Calculated properties

Within r2SCAN-D4//ωB97X-D3(BJ), the gas-phase reaction MoO$_2$Cl$_2$ + HBr → MoO$_2$BrCl + HCl (remark: the same calculation in ωB97M-V missed its lab check on transition metals' reaction enthalpies) is found to have a reaction enthalpy at 298 K of -3.6 kJ/mol. Within r2SCAN-D4//ωB97X-D3(BJ), HBr oxidative addition to [Ru(dmbd)(CO)$_2$] forming [RuH(dmbd)Br(CO)$_2$] in the gas phase (dmbd: 2,3-dimethylbutadiene) (remark: the same calculation in ωB97M-V missed its lab check on transition metals' reaction enthalpies; the path may end in a higher isomer of the product) is found to have a reaction enthalpy at 298 K of -100.0 kJ/mol. the gas-phase oxidative addition of CH$_3$CH$_2$I to CoH(PF$_3$)$_3$ to form CoH(C$_2$H$_5$)I(PF$_3$)$_3$ was studied in r2SCAN-D4//ωB97X-D3(BJ) (remark: the same calculation in ωB97M-V missed its lab check on transition metals' reaction enthalpies; a species has a lower, rearranged form; the path may end in a higher isomer of the product; a species is a high-lying singlet, not what would really form), where its reaction enthalpy at 298 K equals -126.0 kJ/mol. HfCl$_4$ + CH$_3$C(O)OH → Hf(CH$_3$C(O)O)Cl$_3$ + HCl (protonolysis, gas phase) was studied in CCSD(T)//ωB97X-D3(BJ) (remark: the same calculation in ωB97M-V missed its lab check on transition metals' reaction enthalpies), where its reaction enthalpy at 298 K equals -24.7 kJ/mol. Within CCSD(T)//ωB97X-D3(BJ), the gas-phase reaction AlH$_2$(C$_2$H$_5$) + H$_2$ → AlH$_3$ + C$_2$H$_6$ is found to have a reaction enthalpy at 298 K of -22.8 kJ/mol. the gas-phase protolysis WH2Cp2 + (CH3)3CNH2 → WH((CH3)3CNH)Cp2 + H2 was studied in PW6B95-D3(BJ)//ωB97X-D3(BJ) (remark: the same calculation in ωB97M-V missed its lab check on transition metals' reaction enthalpies), where its reaction enthalpy at 298 K equals 48.5 kJ/mol. the gas-phase ligand-exchange reaction SiHCl(CH$_3$)$_2$ + SiH$_4$ → SiH$_2$ClCH$_3$ + SiH$_3$CH$_3$ was studied in PW6B95-D3(BJ)//ωB97X-D3(BJ) (remark: not checked against measurements), where its reaction enthalpy at 298 K equals 10.9 kJ/mol. Within PBE0-D3(BJ)//ωB97X-D3(BJ), the gas-phase oxidative addition of HBr to Ru(CO)$_3$ to form RuHBr(CO)$_3$ (remark: the same calculation in ωB97M-V missed its lab check on transition metals' reaction enthalpies) is found to have a reaction enthalpy at 298 K of -222.0 kJ/mol. the gas-phase ligand-exchange reaction ReCl$_5$ + AlH(CH$_3$)$_2$ → ReHCl$_4$ + Al(CH$_3$)$_2$Cl was studied in CCSD(T)//ωB97X-D3(BJ) (remark: not checked against measurements; strong spin-orbit coupling is left out), where its reaction enthalpy at 298 K equals -112.8 kJ/mol. Within ωB97M-V//ωB97X-D3(BJ), the gas-phase abstraction Rh(EtCp)(cod) + H → Rh(cyclo[C(CH2CH2)CHCHCHCH])(cod) + H2 (cod: 1,5-cyclooctadiene) (remark: this method missed its lab check on transition metals' reaction enthalpies) is found to have a reaction enthalpy at 298 K of -7.7 kJ/mol, a Gibbs energy of reaction at 100 °C and 1 bar of -18.3 kJ/mol, a Gibbs energy of reaction at 200 °C and 1 bar of -21.5 kJ/mol, a Gibbs energy of reaction at 300 °C and 1 bar of -24.9 kJ/mol and a Gibbs energy of reaction at 400 °C and 1 bar of -28.4 kJ/mol. Within PW6B95-D3(BJ)//ωB97X-D3(BJ), the gas-phase ligand exchange Cu(P(CH3)3)(acac) + Al(CH3)3 → Cu(P(CH3)3)(CH3) + Al(acac)(CH3)2 (acac: acetylacetonate) (remark: not checked against measurements) is found to have a reaction enthalpy at 298 K of -115.8 kJ/mol. Within r2SCAN-D4//ωB97X-D3(BJ), the gas-phase protolysis Ru(EtCp)(dmpd) + HI → Ru(dmpd)I + EtCpH (EtCpH: 1-ethylcyclopentadiene, dmpd: 2,4-dimethylpentadienyl) (remark: the same calculation in ωB97M-V missed its lab check on transition metals' reaction enthalpies) is found to have a reaction enthalpy at 298 K of 114.0 kJ/mol. Within PBE0-D3(BJ)//ωB97X-D3(BJ), the gas-phase protolysis SiH3N(CH3)2 + CH3CH(CH3)OH → SiH2(N(CH3)2)(OCH(CH3)2) + H2 is found to have a reaction enthalpy at 298 K of -99.1 kJ/mol. Within PBE0-D3(BJ)//ωB97X-D3(BJ), the gas-phase ligand-exchange reaction WH$_2$Br$_3$ + BH$_3$ → WH$_3$Br$_2$ + BH$_2$Br (remark: not checked against measurements; strong spin-orbit coupling is left out) is found to have a reaction enthalpy at 298 K of 26.4 kJ/mol. Within PW6B95-D3(BJ)//ωB97X-D3(BJ), the gas-phase reaction Ru(C2H5)Cp(CO)2 + Si(NH2)4 → Ru(C2H5)(NH2)(CO)2 + Si(NH2)3(cyclo[CHCHCHCHCH]) (second reactant: a molecular model of an amino group; surface modeled: silicon nitride) (remark: not checked against measurements) is found to have a reaction enthalpy at 298 K of 250.3 kJ/mol. the gas-phase ligand exchange Ti(N(CH3)2)2Cl2 + AlH3 → TiH(N(CH3)2)2Cl + AlH2Cl was studied in PW6B95-D3(BJ)//ωB97X-D3(BJ) (remark: not checked against measurements), where its reaction enthalpy at 298 K equals 30.5 kJ/mol. Within ωB97M-V//ωB97X-D3(BJ), the gas-phase reaction of Pt(CH$_3$)$_2$(COD) and Al(CH$_3$)$_2$Cl yielding Pt(CH$_3$)(COD)Cl and Al(CH$_3$)$_3$ (cod: 1,5-cyclooctadiene) (remark: not checked against measurements) is found to have a reaction enthalpy at 298 K of 52.0 kJ/mol, a Gibbs energy of reaction at 100 °C and 1 bar of 51.0 kJ/mol, a Gibbs energy of reaction at 200 °C and 1 bar of 51.2 kJ/mol, a Gibbs energy of reaction at 300 °C and 1 bar of 51.4 kJ/mol and a Gibbs energy of reaction at 400 °C and 1 bar of 51.7 kJ/mol. Within PBE0-D3(BJ)//ωB97X-D3(BJ), the gas-phase ligand-exchange reaction WO$_2$Cl$_2$ + BBr$_3$ → WO$_2$BrCl + BBr$_2$Cl (remark: not checked against measurements) is found to have a reaction enthalpy at 298 K of -13.5 kJ/mol. Within ωB97M-V//ωB97X-D3(BJ), the gas-phase protolysis Pt(CH3)3Cp + CH3C(O)OH → Pt(CH3C(O)O)(CH3)2Cp + CH4 (remark: this method missed its lab check on transition metals' reaction enthalpies) is found to have a reaction enthalpy at 298 K of -18.3 kJ/mol, a Gibbs energy of reaction at 100 °C and 1 bar of -1.7 kJ/mol, a Gibbs energy of reaction at 200 °C and 1 bar of 3.0 kJ/mol, a Gibbs energy of reaction at 300 °C and 1 bar of 7.8 kJ/mol and a Gibbs energy of reaction at 400 °C and 1 bar of 12.7 kJ/mol. Within r2SCAN-D4//ωB97X-D3(BJ), the gas-phase oxidative addition RhCl(PF3) + CH3OH → RhH(CH3O)Cl(PF3) (remark: the same calculation in ωB97M-V missed its lab check on transition metals' reaction enthalpies) is found to have a reaction enthalpy at 298 K of -88.2 kJ/mol. Within r2SCAN-D4//ωB97X-D3(BJ), the gas-phase protolysis MoH(O)2Cl + H2 → MoH2(O)2 + HCl (remark: the same calculation in ωB97M-V missed its lab check on transition metals' reaction enthalpies) is found to have a reaction enthalpy at 298 K of 151.3 kJ/mol. the gas-phase ligand exchange Pt(CH3)Cl(CO)2 + Al(CH3)3 → Pt(CH3)2(CO)2 + Al(CH3)2Cl was studied in PBE0-D3(BJ)//ωB97X-D3(BJ) (remark: not checked against measurements), where its reaction enthalpy at 298 K equals -72.2 kJ/mol. Within PW6B95-D3(BJ)//ωB97X-D3(BJ), the gas-phase protolysis Ru(CH3)Cp(CO)2 + HCOOH → Ru(HCOO)(CH3)(CO)2 + CpH (remark: the same calculation in ωB97M-V missed its lab check on transition metals' reaction enthalpies) is found to have a reaction enthalpy at 298 K of 94.9 kJ/mol. the gas-phase insertion reaction of SiHCl with RhCl(CO)$_2$ giving Rh(SiHCl$_2$)(CO)$_2$ was studied in r2SCAN-D4//ωB97X-D3(BJ) (remark: the same calculation in ωB97M-V missed its lab check on transition metals' reaction enthalpies; an atom bridges the metal and another atom in the product), where its reaction enthalpy at 298 K equals -283.2 kJ/mol. Within PW6B95-D3(BJ)//ωB97X-D3(BJ), the gas-phase ligand-exchange reaction Hf(CH$_3$O)$_4$ + GeH$_4$ → HfH(CH$_3$O)$_3$ + GeH$_3$OCH$_3$ (remark: not checked against measurements) is found to have a reaction enthalpy at 298 K of 141.5 kJ/mol. the gas-phase reaction Co(CH$_2$CHCH$_2$)(CO)$_3$ + HI → CoI(CO)$_3$ + CH$_3$CHCH$_2$ was studied in ωB97M-V//ωB97X-D3(BJ) (remark: this method missed its lab check on transition metals' reaction enthalpies), where its reaction enthalpy at 298 K equals -107.7 kJ/mol, its Gibbs energy of reaction at 100 °C and 1 bar equals -133.2 kJ/mol, its Gibbs energy of reaction at 200 °C and 1 bar equals -139.5 kJ/mol, its Gibbs energy of reaction at 300 °C and 1 bar equals -145.6 kJ/mol and its Gibbs energy of reaction at 400 °C and 1 bar equals -151.6 kJ/mol. the gas-phase protolysis SiBr4 + (CH3)2NNH2 → SiBr3NHN(CH3)2 + HBr was studied in CCSD(T)//ωB97X-D3(BJ), where its reaction enthalpy at 298 K equals -2.7 kJ/mol. the gas-phase abstraction Mo((CH3)3CN)2Cl2 + H → Mo(CH3C(CH2)(CH3)N)((CH3)3CN)Cl2 + H2 was studied in PBE0-D3(BJ)//ωB97X-D3(BJ) (remark: the same calculation in ωB97M-V missed its lab check on transition metals' reaction enthalpies; a species has a lower, rearranged form), where its reaction enthalpy at 298 K equals -1.1 kJ/mol. the reaction MoI$_4$(g) + SiH$_3$N(CH$_3$)$_2$(g) → Mo(N(CH$_3$)$_2$)I3(g) + SiH$_3$I(g) (ligand exchange) was studied in r2SCAN-D4//ωB97X-D3(BJ) (remark: not checked against measurements), where its reaction enthalpy at 298 K equals -9.0 kJ/mol. Within PBE0-D3(BJ)//ωB97X-D3(BJ), the gas-phase protolysis Ni(acac)2 + CH3CH(CH3)OH → Ni(CH3CH(CH3)O)(acac) + Hacac (Hacac: acetylacetone (enol), acac: acetylacetonate) (remark: the same calculation in ωB97M-V missed its lab check on transition metals' reaction enthalpies; a ground state's spin is unsure) is found to have a reaction enthalpy at 298 K of 96.8 kJ/mol. Within r2SCAN-D4//ωB97X-D3(BJ), the gas-phase ligand exchange WH2Cp2 + Al(N(CH3)2)3 → WH(N(CH3)2)Cp2 + AlH(N(CH3)2)2 (remark: not checked against measurements) is found to have a reaction enthalpy at 298 K of 103.4 kJ/mol. the bimolecular gas-phase abstraction step CH$_3$ + ReCl$_5$ → CH$_3$Cl + ReCl$_4$ was studied in CCSD(T)//ωB97X-D3(BJ) (remark: the same calculation in ωB97M-V missed its lab check on transition metals' reaction enthalpies; strong spin-orbit coupling is left out), where its reaction enthalpy at 298 K equals -84.8 kJ/mol.